MgOSc2Zr [#123] by DFT (LDA) -> elastic tensor component C33 225.2 GPa, elastic tensor component C44 69.04 GPa, Poisson's ratio νH in the Hill approximation 0.240, vL (polycrystal) 6.880 km/s, isotropic aggregate VS 4.024 km/s, elastic-constant Debye temperature TD 517.1 K
F3Na3O3W [#146] by DFT-PBEsol -> elastic tensor component C33 66.61 GPa, elastic tensor component C44 25.75 GPa, Poisson's ratio νH in the Hill approximation 0.274, vL (polycrystal) 4.257 km/s, isotropic aggregate VS 2.376 km/s, elastic-constant Debye temperature TD 331.8 K